Calculated properties

HSE06 + Boltzmann transport with a constant mean free path run on AlPt2 (space group Pnma, no. 62), r2SCAN structure, axes b < a < c (remark: the same calculation in r2SCAN missed its lab check) finished: single-band carrier concentration at 295 K from the absolute value of the mean RH = 5.12 ×10²² cm⁻³, μH/λ at 295 K (mean free path λ in nm) = 0.752 cm²/(V s)
optB88-vdW//rev-vdW-DF2 run on adlayer of Cp on Ni/Si-terminated NiSi(010) (axes b < a < c), 1.16 nm² cell (remark: not checked against measurements; a forced packing, past saturation) finished: mean energy of formation per adsorbate from CH4(g) and H2(g) at 4.3 per nm² = 5.31 eV
LDA run on polar o-phase of HfO2 (Pca2₁), (101) film at +1% biaxial strain (remark: not checked against measurements) finished: a = 5.185 Å, lattice constant b = 5.027 Å, unit-cell edge c = 5.002 Å
optB88-vdW//rev-vdW-DF2 run on reaction Ti(N(CH3)2)2(Cp)* → Ti(N(CH3)2)2* + (Cp)* on N/Ti-terminated TiN(100) (remark: this method puts whole depositions too far uphill) finished: reaction energy with each species adsorbed separately = 0.86 eV